WC predicts that MgCu2WN4 [I-42m] has a heat of formation of -0.30 eV per atom.
r2SCAN meta-GGA gives Co4 Ir2 Mo1 Ta1 [No. 65] (remark: doubtful: it includes the strain energy of another functional's geometry) a heat of formation of -0.17 eV per atom.